Crystal, Space group, Method, Result
CoPdSn4, "R-3m, no. 166", r²SCAN, avg. Bader charge (Co) -0.47 e; avg. Bader charge (Pd) -0.86 e; avg. Bader charge (Sn) 0.33 e
Fe2OF3, "Imma, no. 74", r2SCAN+U, avg. Bader charge (Fe) 1.81 e; avg. Bader charge (O) -1.24 e; avg. Bader charge (F) -0.79 e
Mn5SiB2, "I4/mcm, no. 140", r²SCAN, avg. Bader charge (Mn) 0.47 e; avg. Bader charge (Si) -0.67 e; avg. Bader charge (B) -0.84 e
LaIrPtGa2, "P4/nmm, no. 129", r²SCAN, avg. Bader charge (La) 1.68 e; avg. Bader charge (Ir) -1.06 e; avg. Bader charge (Pt) -1.51 e; avg. Bader charge (Ga) 0.45 e
Er3GaS6, "Cmc2_1, no. 36", r²SCAN, avg. Bader charge (Er) 1.99 e; avg. Bader charge (Ga) 1.31 e; avg. Bader charge (S) -1.22 e
Ag3CoPd3O8, C2/m, r2SCAN+U, avg. Bader charge (Ag) 0.70 e; avg. Bader charge (Co) 1.50 e; avg. Bader charge (Pd) 1.27 e; avg. Bader charge (O) -0.92 e
HfNb2B6, "P6/mmm, no. 191", r²SCAN, avg. Bader charge (Hf) 1.71 e; avg. Bader charge (Nb) 1.39 e; avg. Bader charge (B) -0.75 e
Rb3Ta3O6(BO3)2, "P-62m, no. 189", r²SCAN, avg. Bader charge (Rb) 0.86 e; avg. Bader charge (Ta) 3.08 e; avg. Bader charge (B) 2.41 e; avg. Bader charge (O) -1.39 e
Mg3MnSe4, "P-43m, no. 215", r2SCAN+rVV10, avg. Bader charge (Mg) 1.65 e; avg. Bader charge (Mn) 1.14 e; avg. Bader charge (Se) -1.52 e
LaAu3Si, "I4mm, no. 107", r²SCAN, avg. Bader charge (La) 1.75 e; avg. Bader charge (Au) -0.86 e; avg. Bader charge (Si) 0.82 e
Cs2Ba2USe6, "C2/m, no. 12", r2SCAN+rVV10, avg. Bader charge (Cs) 0.80 e; avg. Bader charge (Ba) 1.44 e; avg. Bader charge (U) 2.02 e; avg. Bader charge (Se) -1.08 e
La2NiPdN, "P4/mmm, no. 123", r²SCAN, avg. Bader charge (La) 1.50 e; avg. Bader charge (Ni) -0.04 e; avg. Bader charge (Pd) -1.39 e; avg. Bader charge (N) -1.57 e